{"compound": "Ni", "space_group": "Fm-3m", "system": "under [100] uniaxial tensile stress", "method": "DFT-PBEsol", "magnetic moment (per 1-atom cell, at 12.5% tensile strain) [μB]": 0.63}
{"compound": "titanium nitride (TiN)", "space_group": "Fm-3m", "system": "ordered alloy formed by replacing 1 out of every 8 Ti atoms with Mn, neutral Ti7MnN8 cell of symmetry Fm-3m, in tension along [100], other stresses relaxed", "method": "DFT-r2SCAN", "magnetic moment (per 16-atom cell, at 0% tensile strain) [μB]": 3.67, "magnetic moment (per 16-atom cell, at 1% tensile strain) [μB]": 3.67, "magnetic moment (per 16-atom cell, at 2.5% tensile strain) [μB]": 3.66, "magnetic moment (per 16-atom cell, at 5% tensile strain) [μB]": 3.66, "magnetic moment (per 16-atom cell, at 7.5% tensile strain) [μB]": 3.67, "magnetic moment (per 16-atom cell, at 10% tensile strain) [μB]": 3.62}
{"compound": "Co", "space_group": "Fm-3m", "system": "in shear on (111) along [1-10], other stresses relaxed", "method": "DFT-PBEsol", "magnetic moment (per 1-atom cell, at 14% shear strain) [μB]": 1.64, "magnetic moment (per 1-atom cell, at 17.5% shear strain) [μB]": 1.65}